DFT results

| formula | case | theory | ZPE correction [eV] |
|---|---|---|---|
| gaseous MoCl5(NiPr2)⁻ | doublet, anion of: pentachloro(diisopropylamido)molybdenum | ωB97X-D3(BJ) | 5.565 |